Computed values

When Sn7ZnO8 (Pmm2) (-0.5% biaxial strain in the (001) plane) is calculated with r2SCAN+D3(BJ), the longest O bond length in the first coordination shell is 2.241 Å and the strain perpendicular to the (001) plane is 0.247 %.